Computed values

With rev-vdW-DF2, we obtain for N$_{2}$H$_{4}$* → NH$_{2}$NH* + H* on Mo(110) precovered with 2.7 CH$_{2}$CHCH$_{2}$/nm² (slab area 1.12 × 10⁻¹⁴ cm² per cell) (remark: this method missed its lab check on clean surfaces' barriers) an activation barrier from the adsorbed reactant of 0.53 eV, a reverse activation barrier from the separately adsorbed products of 1.99 eV and an energy of the transition state less that on the clean surface, both relative to the gas of 0.59 eV.
With r²SCAN+rVV10//rev-vdW-DF2, we obtain for the reaction SiHCl* → SiH* + Cl* on Ru(0001) (remark: the same calculation in rev-vdW-DF2 missed its lab check; the barrier may be far too high, as the path may not begin at the reactant's lowest pose) an activation barrier from the adsorbed reactant of 0.36 eV.